substitutional Sb at the Al site 4.2 Å below the Al/Ni-terminated NiAl(110) surface was studied in rev-vdW-DF2 (remark: this method missed its lab check on pure metals), where its E_subst for Sb replacing Al, with μ(Sb) = E(SbH3, gas) − (3/2)E(H2, gas) and μ(Al) = E(solid Al) per atom equals 0.63 eV.
the aqueous cleavage of the Si-N bond of Si(NHSiH3)2(NH2)-NH2 (a cluster model of silicon nitride) by F⁻ (3 further explicit waters, etchant at 1 mol/L, associative path) was studied in DLPNO-CCSD(T)/CBS//B3LYP-D4 plus ωB97M-V/SMD solvation (remark: this method missed its lab check; ωB97M-V's Si-N barriers are far below those from measured etch rates), where its Gibbs free energy of activation ΔG‡ at 25 °C for the greatest climb from the reactants or any previously reached minimum equals 65.6 kJ/mol and its common logarithm of the transition-state theory (TST) rate per bond per second in 1 molar etchant at 25 °C equals 1.3.
LaPd2Si2 (I4/mmm) was studied in r²SCAN (remark: not checked against measurements), where its fraction of the Fermi surface area on open sheets equals 74 % and its contribution of closed hole sheets to the total Fermi surface area equals 26 %.
Within PBEsol at r2SCAN's lattice, a substitutional Al dopant adjacent to a substitutional B dopant (AlC–BC) in C (Fd-3m, #227) (0 charge state, C_3v configuration) is found to have a ⟨d(B–C)⟩ over 3 C neighbors of the defect B of 1.523 angstrom.
Within binary-encounter-Bethe (BEB) theory on Hartree-Fock orbitals with an ωB97M-V threshold, gaseous ZrBr2 (name: zirconium dibromide) (remark: not checked against measurements; its ionization threshold is unsure; Hartree-Fock's electronic state may differ from DFT's) is found to have a peak electron-impact total ionization cross section (TICS) of 12.9 Å² and a position of the maximum in the electron ionisation cross-section of 60 eV.
The reaction Si-C + H2 → Si-H + H-C of one molecule with one Si-C bond in a-SiCN:H (39 at.% H, Si36N22C28H54) (for one 1.92 Å Si–C bond selected for low transition-state energy, attacked Si coordinated by 2 N and 2 C, leaving C by 1 H and 3 Si, at 93°, 102° and 146° to the breaking bond) was studied in PBE0-D3(BJ) on r2SCAN+rVV10 geometries (remark: not checked against measurements; the glass is a bond-switching model), where its reactant complex energy with respect to the isolated molecule and the empty glass equals -0.14 eV.
B substituting for Si adjacent to Cu in an interstitial position (B_Si–Cu_i) in α-quartz SiO2 (P3221, #154) (charge +1, spin 1/2, about C1 symmetry, nucleus: O with 1 B at 1.59 Å, 1 Si at 1.65 Å and 1 Cu at 1.84 Å, 1.84 Å from the atom with the most spin) was studied in r2SCAN on HSE06 geometries, where its quadrupolar coupling constant χ of oxygen-17 equals 5.94 MHz and its spin density integrated over the atom's Voronoi cell equals 0.110 electrons.
Within RPBE//rev-vdW-DF2, Mo(321) with adsorbed CH3OH (remark: the same calculation in rev-vdW-DF2 missed its lab check) is found to have an Ead (negative = bound) of -0.45 eV and an energy of formation from CH4(g), H2O(g) and H2(g) of 0.84 eV.
Within rev-vdW-DF2, the surface reaction Ta(NH)I4* → TaI4* + NH* on the N termination of ε-phase TaN(10-11) (remark: this method puts whole depositions too far uphill) is found to have a reaction energy relative to isolated adsorbed species, without coadsorbate interactions of -0.16 eV.
the elementary step W(OH)F4* + * → WOF4* + H* on W(110) was studied in RPBE//rev-vdW-DF2, where its activation energy from the adsorbed reactant equals 0.66 eV.
Within PW6B95-D3(BJ)//ωB97X-D3(BJ), an intermediate of the gas-phase ligand exchange Ta(CH3O)5 + BH3 → TaH(CH3O)4 + BH2OCH3 (singlet, with both the old and the new bonds) (remark: not checked against measurements) is found to have an enthalpy relative to the separated reactants at 298 K of -145.0 kJ/mol.
an isolated pair of neutral Fe and Ge atoms (lowest electronic state found, classical scattering by the repulsive part of the potential, by centre-of-mass energy) was studied in scalar-relativistic LDA (remark: not checked against measurements), where its diffusion cross section at 100 eV equals 3.52 Å², its diffusion cross section at 300 eV equals 2.23 Å², its diffusion cross section at 1000 eV equals 1.16 Å² and its diffusion cross section at 3000 eV equals 0.593 Å².
One Ar atom in Ta2O5 with an amorphous structure (bottleneck of one cell, ring = 5 Ta + 5 O, d(bottleneck center–nearest atom) = 1.35 Å in the unperturbed host, guest–host d_min = 2.48 Å for Ar···O) was studied in r2SCAN+rVV10 (remark: not checked against measurements; a learned potential made the glass; bonds of the glass change), where its percolation barrier for permeation through the glass, measured from the free gas equals 3.54 eV, its diffusion barrier (highest point on the lowest-barrier path through the glass, relative to the lowest-energy site) equals 3.88 eV and its ΔZPE (permeation barrier) equals 0.04 eV.
The reaction B(CH3)3(g) → B(CH3)2* + CH3* (dissociative adsorption) at two bonded surface atoms (bare Si and bare Si) on otherwise H-terminated Si(110) (lateral cell area of 1.25 nm²) was studied in rev-vdW-DF2//r2SCAN+rVV10 (remark: not checked against measurements), where its precursor-state adsorption energy before reaction (negative = bound) equals -0.35 eV and its product energy referenced to the separated reactants equals -1.77 eV.
An O atom (bonded to 1 In, 2 Ga and 1 Zn; to 1 In and 2 Ga without the defect; 3.03 Å from the defect) at an O vacancy holding two H (charge +2; as one H on metal and a hydroxyl; the missing O was bonded to 2 In and 1 Zn; nearest metals In at 1.9 Å, Zn at 2.3 Å, In at 2.6 Å, Ga at 2.9 Å and Ga at 3.3 Å) in amorphous 3:2:1 indium-gallium-zinc oxide was studied in r²SCAN (remark: not checked against measurements; a learned potential made the glass; without the cell's charged background, about 0.2 eV higher per unit of positive charge; with the core hole its sign may differ), where its O 1s binding energy shift in the initial-state approximation, relative to the O mean in the pristine film equals 0.55 eV and its initial-state O 1s core-level shift (CLS) from the same atom's binding energy in the pristine structure equals 0.10 eV.
Within r2SCAN-D4//ωB97X-D3(BJ), the gas-phase dissociative ionization e⁻ + CoOI → CoO⁺ + I + 2 e⁻ (remark: not checked against measurements) is found to have a thermochemical reaction threshold ΔE(0 K) of 11.68 eV.
polar orthorhombic (Pca21) Hf0.25Zr0.75O2 with Y on 12.5% of the cation sites and compensating vacancies on 3.12% of the O sites (no applied stress, random alloy modelled by one Zr21Hf7Y4O62 SQS, single-domain, axis convention: 1 the longest axis, 3 parallel to P on the fluorite-referenced branch) was studied in LDA (remark: not checked against measurements; a more distorted form of the stress-free polar phase is lower), where its piezoelectric charge constant d33 equals -2.6 pm/V, its piezoelectric charge constant d31 equals 6.0 pm/V, its piezoelectric charge constant d32 equals -3.8 pm/V, its piezoelectric charge constant d15 equals 5.5 pm/V, its piezoelectric charge constant d24 equals 17.3 pm/V and its thin-film piezoelectric coefficient d33,f along c, substrate-clamped equals -2.02 pm/V.
Sn substituting for Hf adjacent to H in an interstitial position (Sn_Hf–H_i) in monoclinic HfO2 (P21/c, #14) (net charge +1 e) was studied in r²SCAN (remark: such values missed their lab check), where its O 1s BE shift vs. defect-free bulk in the initial-state approximation (single atom 3.1 Å from the defect centre, higher-valued of 2 environments at this distance) equals 0.43 eV, its initial-state O 1s BE shift vs. pristine bulk (one atom, 3.2 Å from defect center) equals 0.32 eV, its initial-state O 1s BE shift vs. pristine bulk (one atom, 3.3 Å from defect center) equals 0.38 eV, its initial-state O 1s BE shift vs. pristine bulk (one atom, 3.6 Å from defect center) equals 0.20 eV, its initial-state O 1s BE shift vs. pristine bulk (one atom, 4.7 Å from defect center) equals 0.32 eV and its initial-state O 1s BE shift vs. pristine bulk (one atom, 5.1 Å from defect center) equals 0.34 eV.
One Ne atom in sp²-hybridized amorphous BN (bottleneck of one cell, ring = 7 B + 7 N, d(bottleneck center–nearest atom) = 1.63 Å in the unperturbed host, guest–host d_min = 2.33 Å for Ne···N) was studied in r2SCAN on r2SCAN+rVV10 geometries (remark: not checked against measurements; the glass is a bond-switching model; bonds of the glass change), where its percolation barrier for permeation through the glass, measured from the free gas equals 1.71 eV and its diffusion barrier (highest point on the lowest-barrier path through the glass, relative to the lowest-energy site) equals 1.79 eV.
the gas-phase ion-pair formation e⁻ + ZrCl3(NMe2) → ZrCl2(NMe2)⁺ + Cl⁻ + e⁻ was studied in ωB97M-V//ωB97X-D3(BJ) (remark: not checked against measurements), where its thermochemical reaction threshold ΔE(0 K) equals 8.23 eV.
the reaction Ru(EtCp)2* → Ru(cyclo[C(CHCH3)CHCHCHCH])(EtCp)* + H* on Ru(0001) precovered with 7.5 NH per nm² (lateral cell area: 1.59 nm²) was studied in harmonic transition-state theory on RPBE//rev-vdW-DF2 (remark: any barrier to entering the layer is left out; may be too fast, as any rise to the separated fragments isn't counted), where its log10(sr) at 300 °C, with sr the reactive sticking coefficient without blocking by the layer equals -25.8.
Within r2SCAN+rVV10, a surface Ir atom (bonded to 9 Ir, and to O of the adsorbate; 0.1 Å above the adsorbate-free surface's top heavy atom; one of 4 alike) beside reacted H2O2 (split into H2O (on Ir) and O (on Ir)) on pristine Ir(111) (surface concentration Γ = 0.98 nm⁻²) (remark: other products may be lower) is found to have a minimum Ir–Ir bond length of 2.69 angstrom, a d_max(Ir–Ir) of 2.78 angstrom and an Ir(surface)-O(adsorbate) bond distance of 2.08 angstrom.
Within PBEsol, wurtzite-type Al0.75Sc0.25N containing Zr at 12.5% of cation sites and charge-balancing cation vacancies at 4.17% of cation sites (zero pressure, one Al28Sc12Zr6N48 SQS) (remark: the same calculation in r2SCAN+rVV10 missed its lab check) is found to have an in-plane optical dielectric constant (perpendicular to c) of 5.79 and a high-frequency dielectric constant parallel to the c axis of 6.15.
Sb substituting for N (SbN) in beta-Si3N4 (P63/m, #176) (3-fold Si-coordinated N site, mean distance 1.74 Å, total magnetic moment 1 μB for q = -3 and 0 μB for q = -4) was studied in HISS (remark: it has rearranged away from the named sites; one charge is never the lowest (negative U); an unsure charge correction; such values missed their lab check), where its vertical optical transition energy for electron ionization at q = -4 equals 1.86 eV and its vertical PL energy, valence band hole captured by the defect at q = -4 equals 4.76 eV.
Within B2GP-PLYP-D3(BJ)//ωB97X-D3(BJ), the gas-phase dissociative ionization e⁻ + Si(OMe)2(OiPr) → Si(OMe)2 + OiPr⁺ (rearranged) + 2 e⁻ (remark: not checked against measurements) is found to have a thermochemical reaction threshold ΔE(0 K) of 8.54 eV.
A surface In atom (bonded to 5 O, and to O of the adsorbate; 1.3 Å below the adsorbate-free surface's top heavy atom; one of 2 alike) beside the adsorbed product of the step MoO2Cl2 → MoO2Cl* + Cl* on clean (111) facet of bixbyite-structured In2O3 (surface concentration Γ = 0.56 nm⁻²) was studied in r2SCAN on r2SCAN+rVV10 geometries (remark: the product may have lower forms), where its Bader effective charge of indium in the ground state equals 1.94 e and its atoms-in-molecules (AIM) charge on In with the core vacancy present and its charge counted equals 2.39 e.
Within r2SCAN+rVV10, one Pd atom on a free-standing pristine MoS2 monolayer with the trigonal prismatic 1H structure (remark: this method missed its lab check) is found to have a binding energy at the global-minimum site with respect to the free atom, positive if bound of 2.65 eV and an energy at the most stable site relative to bulk Pd of 1.79 eV.
An In atom (bonded to 5 O; 3.00 Å from the defect) at interstitial H (charge +1; as a hydroxyl; nearest metals Zn at 2.5 Å, Zn at 2.6 Å, In at 2.7 Å, In at 3.0 Å and Zn at 3.3 Å) in amorphous In-Ga-Zn oxide (In:Ga:Zn = 5:1:6) was studied in r²SCAN (remark: not checked against measurements; a learned potential made the glass; without the cell's charged background, about 0.2 eV higher per unit of positive charge; with the core hole its sign may differ), where its In 1s binding energy shift in the initial-state approximation, relative to the In mean in the pristine film equals 0.36 eV and its initial-state In 1s core-level shift (CLS) from the same atom's binding energy in the pristine structure equals 0.07 eV.
WCl6 on an initially clean (111) surface of CoSi2, topmost layers Si-Co-Si (intact molecule, surface coverage 0.91 nm^-2) was studied in r2SCAN+rVV10 (remark: not checked against measurements; at best metastable, as a reacted form is lower in r2SCAN+rVV10), where its energy of adsorption, negative when adsorption is favorable equals -1.95 eV.
Within RPBE, Ru on Cu's site next to a vacancy of Cu in Cu (Fm-3m) (in the lowest form on its migration path) (remark: a rival form or path lies close; the same calculation in PBEsol missed its lab check) is found to have a V_rel of -1.5 Å^3.
Within ωB97X-D3(BJ), gaseous Htriaz⁻ (doublet, anion of: 1,3-diisopropyltriazene) (remark: more diffuse functions might bind the anion more; the ion is at best metastable) is found to have a shortest bond distance r(C–H) of 1.100 angstrom, a greatest internuclear distance among the carbon–hydrogen bonds of 1.116 angstrom, a minimum bond length d_min(C–C) of 1.528 angstrom, a largest bonded C–C distance of 1.539 angstrom, a shortest bond distance r(C–N) of 1.448 angstrom and a greatest internuclear distance among the carbon–nitrogen bonds of 1.466 angstrom.
Within ωB97M-V//PBE0-D3(BJ), the gas-phase reaction WO2I2 + NH3 → WO2I(NH2) + HI (remark: not checked against measurements; the barrier from the reactants' complex may be much higher) is found to have an apparent enthalpy barrier of the single step at 298 K, relative to infinitely separated reactants of 71.1 kJ/mol, a ΔG^‡ at 298 K, 1 bar for one step, referenced to isolated reactants of 114 kJ/mol, a ΔG^‡ at 500 K, 1 bar for one step, referenced to isolated reactants of 144 kJ/mol and a ΔG^‡ at 700 K, 1 bar for one step, referenced to isolated reactants of 174 kJ/mol.